* LaGa6Al (space group P4/mmm), Tl substituting for Al, 1 in 4: hybrid DFT (HSE06) (remark: doubtful: it includes the strain energy of another functional's geometry) substitution energy 1.06 eV
* L10 AuCu (space group P4/mmm), Sc substituting for Cu, 1 in 16: DFT (r2SCAN) substitution energy -1.70 eV